At the r2SCAN+rVV10 level, C4H12AlLi [P21/c] shows an average Bader charge of Li of 0.90 e, an average Bader charge of Al of 2.38 e, an average Bader charge of C of -0.76 e and an average Bader charge of H of -0.02 e.
At the DFT-r2SCAN level, Cd3SeF4 [Cc] shows an E(VB) − E(VB−1) of 0.00 eV.
At the r2SCAN+rVV10 level, Na2Ag2HfTe4 [No. 12] shows an ε″ (interband, 0.5 eV) of 2.4, an ε″ (interband, 0.75 eV) of 2.0, an ε″ (interband, 1 eV) of 1.5, an ε″ (interband, 1.25 eV) of 1.7, an ε″ (interband, 1.5 eV) of 5.9 and an ε″ (interband, 2 eV) of 10.
Experimentally, HfO2 (phase not stated) has a formation enthalpy of -1120 kJ/mol, or -3.87 eV/atom (298 K). At the DFT-r2SCAN level, HfO2 [Pbcn] shows an enthalpy of formation of -3.77 eV atom⁻¹.
At the r2SCAN+U+rVV10 level, HgMn3Cl8 [R-3m] shows an effective mass of electrons in the (001) plane of 0.45 m0 and an electron effective mass along the c axis of 0.83 m0.
According to DFT-r2SCAN, Hf4In5Al2 [No. 10] has an ε″ (interband, 0.5 eV) of 38, an ε″ (interband, 0.75 eV) of 32, an ε″ (interband, 1 eV) of 38, an ε″ (interband, 1.25 eV) of 36, an ε″ (interband, 1.5 eV) of 29 and an ε″ (interband, 2 eV) of 26.
At the DFT-r2SCAN level, Nb5Cr4Al [No. 123] shows a shear modulus G of 53.0 GPa, a Young's modulus of 145 GPa, a Poisson's ratio of 0.37, a theoretical density of 7.61 g cm⁻³, a bulk modulus B of 178 GPa and a universal anisotropy index A^U of 0.61.
At the DFT-HSE06 level, CuZnF5 [No. 14] shows a calculated band gap E_g of 3.43 eV.
At the DFT-r2SCAN level, BaIn2Sn [No. 11] shows an ε″ (interband, 0.5 eV) of 37, an ε″ (interband, 0.75 eV) of 31, an ε″ (interband, 1 eV) of 28, an ε″ (interband, 1.25 eV) of 23, an ε″ (interband, 1.5 eV) of 21 and an ε″ (interband, 2 eV) of 23.
At the DFT-r2SCAN level, W2Mo5 [No. 166] shows a shear modulus G of 138 GPa, a Young's modulus of 356 GPa, a Poisson's ratio of 0.29, a theoretical density of 12.8 g cm⁻³, a bulk modulus B of 286 GPa and a universal anisotropy index A^U of 0.16.
According to DFT-r2SCAN, Nb3AuGa2 [No. 65] has a calculated band gap E_g of 0.00 eV.
According to DFT-r2SCAN, Ca2Ag4GaAl3 [P-4m2] has a Drude plasma energy ħΩ_p of 5.76 eV, a v_F,rms of 7.65 ×10⁵ m/s, a ρ_0 × λ of 11.9 ×10⁻¹⁶ Ω m², a lowest Drude plasma frequency of 4.25 eV, a maximum plasma frequency of 6.39 eV and a ρλ product along the best axis of 9.65 ×10⁻¹⁶ Ω m².
At the DFT-r2SCAN level, Pd2AlSn [No. 123] shows a mean Bader atomic volume of palladium of 20.0 Å3, a mean Bader atomic volume of aluminum of 6.4 Å3 and a mean Bader atomic volume of tin of 19.1 Å3.
At the r2SCAN+rVV10 level, Cs3Sr2NpSe6 [C2/m] shows an enthalpy of formation of -1.77 eV atom⁻¹.
At the DFT-r2SCAN level, Sc4SbAs2Se [No. 10] shows a bare Drude plasma energy of 3.57 eV, a lowest of the three principal unscreened plasma energies of 3.45 eV, a ħω of the lowest plasmon of 17.22 eV, a total solar absorptance of an opaque surface of 61 %, a visible light transmittance of a 10 nm film of 38 % and a spectral width of the hyperbolic regime of 0.00 eV.
According to DFT-r2SCAN, SrAlRuO6 [No. 149] has a band gap pressure coefficient of 5.3 meV/GPa, a calculated band-gap deformation potential dE_g/d ln V of -0.49 eV, a calculated direct-gap volume deformation potential a_V of -0.50 eV, a logarithmic volume derivative of the magnetic moment of 0.19 and a bulk modulus B of 91.9 GPa.
At the DFT-r2SCAN level, CaPtGaSn [No. 36] shows an ε″ (interband, 3 eV) of 12 and an ε″ (interband, 5 eV) of 7.8.
According to DFT-r2SCAN, terbium indate [No. 185] has an electron occupation of the 2p subshell per oxygen atom of 4.9 and a mean energy of the filled oxygen 2p states measured from the valence band edge of -1.64 eV.
According to DFT-r2SCAN, Mo2Ga5 [P4/mbm] has an ε″ (interband, 3 eV) of 16 and an ε″ (interband, 5 eV) of 16.
At the r2SCAN+rVV10 level, Fr2AgSbCl6 [No. 225] shows a mean energy of the filled chlorine 3p states measured from the valence band edge of -3.27 eV.
According to DFT-r2SCAN, Ni9CuGe2 [No. 123] has a volume per atom of 10.9 Å3/atom.
At the DFT-r2SCAN level, Zr4Sb3 [No. 220] shows a shear modulus G of 59.6 GPa, a Young's modulus of 152 GPa, a Poisson's ratio of 0.27, a theoretical density of 7.52 g cm⁻³, a bulk modulus B of 111 GPa and a universal anisotropy index A^U of 0.43.
According to DFT-r2SCAN, GdCuO2 [No. 194] has an elastic tensor component C11 of 181 GPa, an elastic tensor component C12 of 69.2 GPa, an elastic tensor component C13 of 91.7 GPa, an elastic tensor component C33 of 265 GPa and an elastic tensor component C44 of 12.2 GPa.
According to DFT-r2SCAN, Mg4AuIn [No. 47] has an ε″ (interband, 3 eV) of 9.7 and an ε″ (interband, 5 eV) of 2.1.
At the DFT-r2SCAN level, Ag4PdF7 [No. 1] shows an elastic tensor component C45 of 0.5 GPa, an elastic tensor component C46 of -0.3 GPa and an elastic tensor component C56 of 5.3 GPa.
At the DFT-r2SCAN level, CdO [P63mc] shows an electron DOS effective mass of 0.045 m0, a 300 K effective density of conduction-band states N_C of 2.4e+17 cm^-3, an energy separation to the next conduction band of 2.14 eV, an effective mass (holes) of 2.0 m0, a density of states effective mass of holes of 3.0 m0 and an effective density of states for holes at room temperature of 1.3e+20 cm^-3.
In experiments on Cs2S2O6 (hexagonal), the bulk modulus is 14.97 GPa (293 K, adiabatic, Hill average of single-crystal constants, optical). At the DFT-r2SCAN level, cesium dithionate [No. 186] shows a band gap pressure coefficient of 94.2 meV/GPa, a calculated band-gap deformation potential dE_g/d ln V of -1.23 eV, a calculated direct-gap volume deformation potential a_V of -1.23 eV and a bulk modulus B of 13.1 GPa.
At the DFT-r2SCAN level, CaMg13 [No. 226] shows a V_zz(Ca) of 0.00 ×10²¹ V/m².
According to DFT-HSE06, PaHSe2 [No. 160] has a calculated minimum direct energy gap of 2.35 eV, a calculated electronic band gap E_g with SOC included of 1.86 eV and a calculated smallest direct gap including spin–orbit coupling (SOC) of 2.10 eV.
According to r2SCAN+U, CaYCr2O8 [No. 22] has a CBM effective mass of 3.90 m0.
At the DFT-r2SCAN level, Cr4Ga2CN [No. 164] shows an elastic tensor component C11 of 264 GPa, an elastic tensor component C12 of 70.1 GPa, an elastic tensor component C13 of 85.1 GPa, an elastic tensor component C33 of 284 GPa, an elastic tensor component C44 of 121 GPa and an elastic tensor component C14 of -6.6 GPa.
According to DFT-r2SCAN, Mg3AgGa12 [No. 123] has a small-sphere absorption in water over the 400–700 nm range of 4.3 μm²/μm³ and a small-sphere absorption in water over the 700–1350 nm range of 0.83 μm²/μm³.